DFT results

wurtzite AlN (P6$_{3}$mc), complex formed by a C substitutional on N and a Be substitutional on Al, charge +1, spin 1/2, about Cs symmetry, nucleus: Al with 4 N at 1.88 to 1.90 Å, 4.93 Å from the atom with the most spin, mean of 2 alike | r²SCAN on HSE06 geometries (remark: this charge is never the stable one) | quadrupole coupling eQVzz/h of ²⁷Al: 1.90 MHz | net spin on the atom (in its Voronoi cell): 0.005 electrons